{"formula": "HfTaVO6", "sg": "P42nm", "xc": "r2SCAN+U", "sizes of spin moments (with spin-orbit coupling, V) [μB]": 1.55}
{"formula": "Cs2TlCrI6", "sg": "Fm-3m, cubic", "xc": "r2SCAN+U+rVV10", "sizes of spin moments (with spin-orbit coupling, Cr) [μB]": 3.30}
{"formula": "MgInNpCl6", "sg": "P-31c, trigonal", "xc": "r2SCAN+rVV10", "sizes of spin moments (with spin-orbit coupling, Np) [μB]": 3.55, "net spin moment (with spin-orbit coupling) [μB per formula unit]": 3.87}
{"formula": "In3UBr6", "sg": "P21/c", "xc": "r2SCAN+U", "sizes of spin moments (with spin-orbit coupling, U) [μB]": 2.67, "net spin moment (with spin-orbit coupling) [μB per formula unit]": 2.90}
{"formula": "UGeO4", "sg": "I41/a", "xc": "r2SCAN+U", "sizes of spin moments (with spin-orbit coupling, U) [μB]": 1.59}
{"formula": "BaFeIrP2", "sg": "I-4m2, tetragonal", "xc": "r2SCAN meta-GGA", "sizes of spin moments (with spin-orbit coupling, Fe) [μB]": 2.27}
{"formula": "Li2YUF8", "sg": "I-4", "xc": "r2SCAN+U", "sizes of spin moments (with spin-orbit coupling, U) [μB]": 2.43, "net spin moment (with spin-orbit coupling) [μB per formula unit]": 2.90}
{"formula": "KUCl6", "sg": "C2", "xc": "r2SCAN+U", "sizes of spin moments (with spin-orbit coupling, U) [μB]": 1.02, "net spin moment (with spin-orbit coupling) [μB per formula unit]": 0.93}
{"formula": "BiMnIn2S6", "sg": "P21/m", "xc": "r2SCAN+rVV10", "sizes of spin moments (with spin-orbit coupling, Mn) [μB]": 3.45}
{"formula": "Pd2PtAu2", "sg": "C2/m", "xc": "r2SCAN meta-GGA", "sizes of spin moments (with spin-orbit coupling, Pt) [μB]": 0.00, "net spin moment (with spin-orbit coupling) [μB per formula unit]": 0.00}
{"formula": "Rb2LiTiSb2", "sg": "Ibam, orthorhombic", "xc": "r2SCAN+rVV10", "sizes of spin moments (with spin-orbit coupling, Ti) [μB]": 0.97}
{"formula": "Tl8PaSe6", "sg": "R-3, rhombohedral", "xc": "r2SCAN+rVV10", "sizes of spin moments (with spin-orbit coupling, Pa) [μB]": 0.87, "net spin moment (with spin-orbit coupling) [μB per formula unit]": 0.94}